compound; symmetry; case; functional; remark; result; measured
monoclinic Pt₂S₂SnTe₄; #12; -; r²SCAN+D3(BJ); -; mean interatomic distance between tellurium and its 3 nearest neighbouring atoms 2.711 Å; -
monoclinic ordered In₀.₂₅Ga₀.₂₅Al₀.₅Sb; #8; -; PET-OMat-S (machine-learned potential); -; formation energy per atom -0.13 eV per atom; -
monoclinic HgSnTe₄Zn₂; #12; -; GGA-PBEsol; -; formation energy per atom -0.19 eV per atom; -
tetragonal Cs₄Na₄PoTe₃; #107; -; B1WC; doubtful: it includes the strain energy of another functional's geometry; formation energy referenced to the P4/nmm phases of CsNaPo and CsNaTe 0.996 meV/atom; -
tetragonal AgAuBaMg₂; #107; -; vdW-DF; -; formation energy per atom -0.52 eV per atom; -
orthorhombic CuNb₂Ru; #65; -; r²SCAN+D3(BJ); -; "density of electronic states g(E) within roughly 0.2 eV on either side of the Fermi level 0.760 states/eV per atom; avg. Fermi velocity vF 4.747 10⁵ m/s"; -
monoclinic F₂O₃Sr₄; #12; -; HLE17; -; effective mass of electrons 0.55 m_e; -
orthorhombic AgInNi₄; #65; -; HSE; -; theoretical Eg 0.00 eV; -
rhombohedral AlZn; #166; -; r²SCAN; without LO-TO splitting; highest-frequency Γ mode without LO–TO splitting 294 1/cm; -
monoclinic GdMgPt₂Sc₂; #12; -; HSE12s; -; theoretical Eg 0.00 eV; -
theta-Al₂O₃; -; biaxially strained by -1% in the (001) plane; HSE; -; theoretical Eg 6.69 eV; unstrained Al2O3 (θ, C2/m): band gap = 7.4 eV
Nb2VCu; Ama2; -; PBEsol+DMFT; -; "maximum long-time d-shell magnetic moment in the paramagnetic phase 0.729 Bohr magnetons; maximum short-time (τ = 0) d-shell moment 2.022 Bohr magnetons; quasiparticle mass renormalisation 1.441"; -
cubic CoCuGaTi; #216; P = 4 GPa; LDA; -; "density of electronic states g(E) within roughly 0.2 eV on either side of the Fermi level 0.896 states/eV per atom; avg. Fermi velocity vF 2.441 10⁵ m/s"; -
triclinic AuO₈RbSSe; #1; -; GGA-PBEsol; -; formation energy per atom -1.04 eV per atom; -
Cd2Ge2AsP3; C2; -1% uniaxial strain along [100]; PET-OMat-S (machine-learned potential); -; minimum optical phonon frequency ω_min at the Γ point (imaginary modes negative) 56.20 1/cm; -
LiBeZrAu; F-43m; -; GGA-PBEsol; -; effective mass of electrons 0.96 m_e; -